* orthorhombic Ag2 Al4 Cu1 in Imm2, (010) surface, 7.7 Å thick layer: HSE06 (remark: doubtful: the cells may differ in a second way, such as a distortion that only some of them made, so their differences needn't come from the stated change) vacuum work function 4.40 eV
* monoclinic Bi1 Mg1 Zn1 in C2/m, 2D slab, 1-layer: rVV10 (remark: doubtful) vacuum work function 4.17 eV
* orthorhombic Ag2 Al1 Ba1 Se4 in I222, (100) surface, 10.4 Å thick layer: PBEsol+D3(BJ) (remark: doubtful: a label or description may not fit the structure that was computed) vacuum work function 5.53 eV
* orthorhombic Ca1 Cu2 Ga1 Ge1 in Imm2, (100) surface, 12.0 Å thick layer: optB88-vdW vacuum work function 3.73 eV
* Y2PtGa2, (010) film, about 8 Å thick (on the ordered crystal's own axes), with Pb for the outermost Ga: PBEsol vacuum work function 3.84 eV
* tetragonal Al1 N1 Ni1 O1 in P4/nmm, (101) surface, 12.5 Å thick layer: PBEsol vacuum work function 4.17 eV
* trigonal Au3 Rh2 Zn4 in P3̄m1, (101̄0) surface, 3.7 Å thick layer: vdW-DF3-opt1 (remark: doubtful) vacuum work function 4.86 eV
* monoclinic Fe1 Ni6 Pt2 in C2/m, (001) surface, 14.4 Å thick layer: optPBE-vdW vacuum work function 5.18 eV
* hexagonal Co2 Ru1 Sc3 Sn3 in P6̄2m, (101̄0) surface, 19.2 Å thick layer: vdW-DF2 vacuum work function 3.74 eV
* cerium dicarbide, (110)-oriented film, film thickness ~10 Å: vdW-DF2 vacuum work function 2.85 eV
* rhombohedral Al4 Ir2 Mn1 in R3̄m, (0001) surface, 6.7 Å thick layer: MVS (remark: doubtful) vacuum work function 4.31 eV
* TiTaAl, (10-10) film, about 8 Å thick, with Ga for the outermost Al: OFR2 vacuum work function 3.93 eV
* monoclinic Mo4 V1 in C2/m, (100) surface, 12.6 Å thick layer: r2SCAN vacuum work function 4.07 eV
* orthorhombic Ca3 Cr1 N3 in Cmcm, (001) surface, 12.5 Å thick layer: PBEsol vacuum work function 2.89 eV
* Sc2AuAl3 in P63/mmc, (10-10) surface, 4.6 Å film: HSE06 vacuum work function 3.72 eV
* InSe, (001) film, about 9 Å thick, with Al for the outermost In: HSE06 vacuum work function 4.45 eV
* tetragonal Fe1 Pt2 Ta1 in I4/mmm, (100) surface, 3.8 Å thick layer: HSE06 vacuum work function 4.82 eV
* orthorhombic C1 Hf6 N5 in Cmmm, (010) surface, 20.4 Å thick layer: TASK vacuum work function 1.06 eV
* In1 Mg1 Pt1, (110)-oriented film, thickness ~11 Å, Cd replacing the outermost In atoms: HISS+SOC vacuum work function 3.88 eV
* cubic Ag1 Mg2 Y1 in F4̄3m, (110) surface, 5.0 Å thick layer: PBEsol vacuum work function 3.58 eV
* RuBiAs in P21/c, (010) surface, 12.9 Å film: HSE06 vacuum work function 4.57 eV
* tetragonal Ga4 Hf1 V2 in I4/mmm, (101) surface, 4.0 Å thick layer: HSEsol vacuum work function 4.70 eV
* platinum, (101̄0)-oriented film, thickness ~10 Å, Rh replacing the outermost Pt atoms: r2SCAN vacuum work function 5.21 eV
* Ga1 Ni4 Pt4, (100)-oriented film, with a thickness of about 8 Å, orientation given in the ordered crystal's own axes: HSE06 (remark: doubtful) vacuum work function 4.42 eV